DFT results

GaRuSc (space group P-62m, no. 189) by PET-OMat-S (machine-learned potential) -> arithmetic mean of the Voigt and Reuss shear moduli 48.30 GPa, aggregate Young's modulus Y (VRH) 129.2 GPa, elastic constant C11 202.7 GPa, elastic constant C12 117.6 GPa, elastic constant C13 101.1 GPa, elastic constant C33 164.0 GPa
tetrataenite (FeNi), uniaxial strain ∥ [100]: +1.5% by TPSS (remark: doubtful) -> ⟨v_F⟩ 4.698 10⁵ m/s
GaIn3Te2Se2 (space group R3m, no. 160), shear strain of +1.5% between the [1-100] and [11-20] directions by LDA -> total energy per atom referenced to zero strain 0.482 meV atom⁻¹, shear stress component 0.344 GPa
Cu3Ni2Ag (space group P6/mmm, no. 191) by PET-OMat-S (machine-learned potential) -> arithmetic mean of the Voigt and Reuss shear moduli 58.01 GPa, aggregate Young's modulus Y (VRH) 152.1 GPa, elastic constant C11 215.7 GPa, elastic constant C12 99.37 GPa, elastic constant C13 80.60 GPa, elastic constant C33 252.0 GPa
HgAg2SiSe3Te (space group Cm, no. 8), biaxially strained by +1.5% in the (001) plane by PET-OMat-S (machine-learned potential) (remark: without LO-TO splitting) -> maximum zone-center phonon frequency (no LO-TO splitting) 365 cm^-1
Ti2TaHfN4 (space group Pmmm, no. 47) by r2SCAN -> mass density 10.23 g/cm³, ⟨d_NN⟩ 2.167 Å, unit cell dimension a 3.087 Å, unit-cell parameter b 4.349 Å, unit-cell edge length c 6.183 Å, mean distance between the tantalum site and the 6 closest atoms 2.176 Å
MnCr3Hf2 (space group R-3m, no. 166) by PET-OMat-S (machine-learned potential) -> min. optical phonon freq. at Γ (imag. as negative) 157.5 cm^-1
WSe3 (space group Pm-3m, no. 221), +2.4% biaxial (001) strain at constant perpendicular cell length by SOGGA11 (remark: without LO-TO splitting) -> maximum zone-center phonon frequency (no LO-TO splitting) 207 cm^-1